Computed values

Formula & Case & Method & Remark & Result \\
\hline
gaseous TiCp2Me & name: bis(cyclopentadienyl)(methyl)titanium & binary-encounter-Bethe (BEB) theory on G0W0 levels//ωB97X-D3(BJ) & not checked against measurements & total electron-impact ionization cross section at 50 eV 30.9 Å²; total electron-impact ionization cross section at 70 eV 32.3 Å²; total electron-impact ionization cross section at 100 eV 31.2 Å²; total electron-impact ionization cross section at 200 eV 24.5 Å²; total electron-impact ionization cross section at 500 eV 14.3 Å²; total electron-impact ionization cross section at 1000 eV 8.65 Å² \\
Cl transfer to the surface (Si$_{2}$Cl$_{6}$* → SiCl$_{2}$SiCl$_{3}$* + Cl*) on the Si-terminated NiSi$_{2}$(111) slab with a preadsorbed Ni layer of 15.6 atoms nm⁻² & 1.15 nm² cell & RPBE//rev-vdW-DF2 & the saddle is mainly another motion than the bond's breaking; the reactant is unbound in this method, so this means little & activation barrier from the adsorbed reactant 0.39 eV \\
Ga$_{2}$O$_{3}$ with an amorphous structure & O atom (bonded to 3 Ga; 2.82 Å from the defect) at interstitial H (charge +1; as a hydroxyl; nearest metals Ga at 2.4 Å, Ga at 2.7 Å, Ga at 3.1 Å, Ga at 3.3 Å and Ga at 3.3 Å) & DFT (r2SCAN) & not checked against measurements; a learned potential made the glass; without the cell's charged background, about 0.2 eV higher per unit of positive charge; with the core hole its sign may differ & initial-state O 1s binding-energy shift (relative to its element's mean in the defect-free film) 0.01 eV; initial-state O 1s binding-energy shift (relative to the same atom without the defect) 0.09 eV \\
clean GaSb(110) & neutral C atom on Sb's site, 1.58 nm² cell & rev-vdW-DF2//r²SCAN+rVV10 & r2SCAN+rVV10 missed its lab check & segregation energy from the sixth atomic layer to the top atomic layer (negative if favourable) 0.44 eV; segregation energy from the sixth atomic layer to the second atomic layer (negative if favourable) -0.21 eV; segregation energy from the sixth atomic layer to the third atomic layer (negative if favourable) 0.10 eV; segregation energy from the sixth atomic layer to the fourth atomic layer (negative if favourable) -0.05 eV \\
α-cristobalite SiO$_{2}$(101) slab with 4.9 single Si–OH groups per square nanometer of surface & reaction O-H* + B(OiPr)3 → O-B(OiPr)2* + iPrOH (first ligand exchange), 1.63 nm² cell & HSE06-D3(BJ)//r²SCAN+rVV10 with a ωB97M-V cluster correction & not checked against measurements & adsorption energy before reaction (negative if bound) -1.03 eV; reaction energy (from the separated reactants to the separated products) -0.59 eV; reaction energy (from the separated reactants to the adsorbed products, before desorption) -1.24 eV; desorption energy of the gaseous product 0.65 eV \\
Mg substituting for Ga near the a-HfO$_{2}$/a-InGa$_{3}$Zn$_{2}$O$_{8}$ interface & 0.5 Å into the amorphous InGa3Zn2O8 from interface 2, at a site bonded to 4 O & hybrid DFT (HSE06) & one site in one model; a metastable level; involves a charge at which the stack's own anions bond to each other; this method missed its lab check & transition level above valence band of amorphous InGa3Zn2O8 (+1/0) 1.83 eV; transition level below conduction band of amorphous InGa3Zn2O8 (+1/0) 1.03 eV; transition level above valence band of amorphous HfO2 (+1/0) 1.75 eV; transition level below conduction band of amorphous HfO2 (+1/0) 3.80 eV \\
Ta(110) at zero adsorbate coverage & 0.92 nm² cell & r²SCAN+rVV10 & - & work function 4.94 eV \\
bare tetragonal SrTiO3(001), TiO2-ended & ordered monolayer of the carboxylic acid C7H6O2 (R-COOH → RCOO* + H*, R = phenyl, H* on a surface anion), 4.95 molecules per nm², 3 per cell & BEEF-vdW on rev-vdW-DF2 geometries & this kind of calculation missed its lab check; such changes were mostly too negative & change in work function on coating (the step in the vacuum level, with no band bending) -1.05 eV \\